Within r2SCAN+rVV10//rev-vdW-DF2, CCHCHCO(a) → CHCHC(a) + CO(a) on the rhodium (111) surface (remark: the same calculation in rev-vdW-DF2 missed its lab check; the slab's lower magnetic state isn't used) is found to have a forward barrier E_a,fwd, referenced to the adsorbed reactant of 0.92 eV. Within optB88-vdW//rev-vdW-DF2, the surface reaction Rh(CH2CCH2)(CO)2(a) → Rh(CO)2(a) + CH2CCH2(a) on Si-terminated MnP-structured RhSi(011) (axes b < a < c) (remark: the same calculation in rev-vdW-DF2 missed its lab check) is found to have a forward barrier E_a,fwd, referenced to the adsorbed reactant of 0.96 eV. Within r2SCAN + T-matrix and Boltzmann transport, Ru on B's site in BN in F-43m (charge +1, no free-carrier scattering, 1e20 defects/cm³) (remark: this method missed its lab check on dopants that give free carriers; the defect's scattering is probably a little low) is found to have a relative decrease in lattice thermal conductivity κ_L at 300 K of 58 % and a Δ(1/κ) at 300 K of 1.7 m K/kW. Interstitial Pd in 2H-MoS2 in P63/mmc was studied in HSE06 (remark: a lower state may be missing; a further charge may be stable; this method missed its lab check), where its stable dopant charge state q (the only one) equals 0.00 e. a coherent epitaxial Zn film on Ir(110) (3-layer film) was studied in r2SCAN+rVV10, where its work function equals 4.03 eV, its nearest-neighbor distance from the first layer to substrate Ir equals 2.59 angstrom, its q_Bader per atom (first layer) equals 0.39 e and its absolute Hirshfeld spin moment per atom of the top layer equals 0.00 μB. Within harmonic transition-state theory on rev-vdW-DF2, the reaction AlH2Br* → AlH2* + Br* on Al-terminated γ-TiAl(110) (remark: this method missed its lab check on barriers) is found to have a log10 of the reverse rate constant in s⁻¹ at 300 °C, per site at unit coverages of 11.6 and a log10 of the reaction probability per gas-surface collision at 300 °C of 0.0. gaseous NiHCl⁻ (anion of: chlorohydridonickel) was studied in ωB97M-V//ωB97X-D3(BJ), where its multiplicity of the most stable spin state equals 2. Within r²SCAN, a Ga atom (bonded to 5 O; 3.58 Å from the defect) at interstitial H (charge +1; as a hydroxyl; nearest metals Ga at 2.4 Å, Ga at 2.5 Å, In at 2.6 Å, In at 2.9 Å and In at 3.1 Å) in In-Ga-O in the amorphous phase (In:Ga at. ratio 1:2) (remark: such values missed their lab check; a learned potential made the glass) is found to have a quadrupole interaction constant C_Q of the ⁷¹Ga nucleus of 24.6 MHz and an electric field gradient asymmetry parameter of 0.09.